| Formula | Theory | Remark | Result |
|---|---|---|---|
| amorphous Hf50Y33Zr17 oxynitride with 22% N | r2SCAN with HSE06's shift | a learned potential made the glass | computed Tauc gap 3.85 eV; refractive index at a wavelength of 633 nm 2.248 |
| melt-quenched amorphous La0.6Hf0.23Sc0.17O0.646N0.646 | r2SCAN+rVV10 | a learned potential made the glass | density 6.526 g/cm³; Young's modulus of elasticity 85.6 GPa; mean number of nearest neighbours around a cation 5.49; average nearest-neighbor bond length 2.360 Å; E_form -2.60 eV atom⁻¹ |